PBEsol+DMFT predicts that Heusler Co2MnGa (Fm-3m) ((111) biaxial strain, ε = -2%) has a maximum PM-phase persistent d-shell moment of 3.222 μB and a largest instantaneous d-shell magnetic moment of 3.447 μB.

PBEsol+DMFT predicts that V3S2Se3Te (Cm) has a maximum PM-phase persistent d-shell moment of 0.607 μB, a largest instantaneous d-shell magnetic moment of 1.898 μB and a quasiparticle mass enhancement factor m*/m_b of 1.563.

PBEsol+DMFT gives CoSn4 (Ccce) (on the lattice of AuSn4) a maximum PM-phase persistent d-shell moment of 0.218 μB, a largest instantaneous d-shell magnetic moment of 1.417 μB and a quasiparticle mass enhancement factor m*/m_b of 1.248.

PBEsol+DMFT predicts that tetragonal Ba2CuZnO4 (P4/mmm) (remark: doubtful: the run may have ended in a false, metastable or unconverged electronic or spin state) has a maximum PM-phase persistent d-shell moment of 0.600 μB and a largest instantaneous d-shell magnetic moment of 0.879 μB.

PBEsol+DMFT gives NaRuO3 (R-3c) a maximum PM-phase persistent d-shell moment of 1.025 μB, a largest instantaneous d-shell magnetic moment of 1.912 μB and a quasiparticle mass enhancement factor m*/m_b of 2.148.

PBEsol+DMFT gives rhombohedral ordered Zr0.5Ti0.5N (R-3m) a maximum PM-phase persistent d-shell moment of 0.097 μB, a largest instantaneous d-shell magnetic moment of 1.416 μB and a quasiparticle mass enhancement factor m*/m_b of 1.125.

PBEsol+DMFT predicts that orthorhombic MoCu2 (Cmcm) (keeping the TiCu2 lattice) has a maximum PM-phase persistent d-shell moment of 0.250 μB, a largest instantaneous d-shell magnetic moment of 1.810 μB and a quasiparticle mass enhancement factor m*/m_b of 1.155.

PBEsol+DMFT gives D019 Mn3Ge ((0001) biaxial strain, ε = +0.8%) a maximum PM-phase persistent d-shell moment of 3.164 μB and a largest instantaneous d-shell magnetic moment of 3.421 μB.

PBEsol+DMFT gives Ti4PtAg (P4/mmm) a maximum PM-phase persistent d-shell moment of 0.090 μB, a largest instantaneous d-shell magnetic moment of 1.677 μB and a quasiparticle mass enhancement factor m*/m_b of 1.150.

PBEsol+DMFT gives orthorhombic VFeRhPt (Pmmm) (uniaxial [001] strain of +1%) a maximum PM-phase persistent d-shell moment of 1.731 μB, a largest instantaneous d-shell magnetic moment of 2.383 μB and a quasiparticle mass enhancement factor m*/m_b of 2.820.

PBEsol+DMFT gives Mn6GaSn2Si3 (Cmmm) a maximum PM-phase persistent d-shell moment of 1.437 μB, a largest instantaneous d-shell magnetic moment of 2.330 μB and a quasiparticle mass enhancement factor m*/m_b of 2.777.

PBEsol+DMFT gives cubic V4SnTe8 (F-43m) a maximum PM-phase persistent d-shell moment of 1.273 μB, a largest instantaneous d-shell magnetic moment of 2.255 μB and a quasiparticle mass enhancement factor m*/m_b of 2.830.

PBEsol+DMFT gives rhombohedral YCoH6 (R-3m) a maximum PM-phase persistent d-shell moment of 0.015 μB and a largest instantaneous d-shell magnetic moment of 1.229 μB.

PBEsol+DMFT predicts that tetragonal ordered LaCoSn0.5Si0.5 (P4mm) has a maximum PM-phase persistent d-shell moment of 0.689 μB, a largest instantaneous d-shell magnetic moment of 1.534 μB and a quasiparticle mass enhancement factor m*/m_b of 2.278.

PBEsol+DMFT gives tetragonal HfCoGa5 (P4/mmm) a maximum PM-phase persistent d-shell moment of 0.074 μB, a largest instantaneous d-shell magnetic moment of 1.336 μB and a quasiparticle mass enhancement factor m*/m_b of 1.094.

PBEsol+DMFT predicts that Co2FeGa (P4/mmm) has a maximum PM-phase persistent d-shell moment of 2.502 μB and a largest instantaneous d-shell magnetic moment of 2.723 μB.

PBEsol+DMFT gives cubic MgZrPd2 (Fm-3m) a maximum PM-phase persistent d-shell moment of 0.018 μB, a largest instantaneous d-shell magnetic moment of 0.703 μB and a quasiparticle mass enhancement factor m*/m_b of 1.008.

PBEsol+DMFT predicts that Ti2CSi (P63/mmc) (+1.5% biaxial strain in the (0001) plane) has a maximum PM-phase persistent d-shell moment of 0.060 μB, a largest instantaneous d-shell magnetic moment of 1.560 μB and a quasiparticle mass enhancement factor m*/m_b of 1.100.

PBEsol+DMFT gives tetragonal BaVNiP2 (I-4m2) (+1.6% biaxial (110) strain at constant perpendicular cell length) a maximum PM-phase persistent d-shell moment of 0.793 μB, a largest instantaneous d-shell magnetic moment of 2.005 μB and a quasiparticle mass enhancement factor m*/m_b of 1.737.

PBEsol+DMFT predicts that trigonal LaScPd2Ga2 (P-3m1) has a maximum PM-phase persistent d-shell moment of 0.013 μB, a largest instantaneous d-shell magnetic moment of 0.772 μB and a quasiparticle mass enhancement factor m*/m_b of 1.005.

PBEsol+DMFT predicts that monoclinic MoI3 (molybdenum triiodide) (C2/m) has a maximum PM-phase persistent d-shell moment of 2.903 μB and a largest instantaneous d-shell magnetic moment of 3.129 μB.

PBEsol+DMFT gives orthorhombic Hf2NbIn (Cmmm) a maximum PM-phase persistent d-shell moment of 0.165 μB, a largest instantaneous d-shell magnetic moment of 1.727 μB and a quasiparticle mass enhancement factor m*/m_b of 1.060.

PBEsol+DMFT gives hexagonal Zr2PtPdAl2 (P-6m2) a maximum PM-phase persistent d-shell moment of 0.000 μB, a largest instantaneous d-shell magnetic moment of 0.770 μB and a quasiparticle mass enhancement factor m*/m_b of 1.003.

PBEsol+DMFT gives orthorhombic V3MoSi2 (Fmm2) (keeping the Ta3MoSi2 lattice) a maximum PM-phase persistent d-shell moment of 0.546 μB, a largest instantaneous d-shell magnetic moment of 2.047 μB and a quasiparticle mass enhancement factor m*/m_b of 1.460.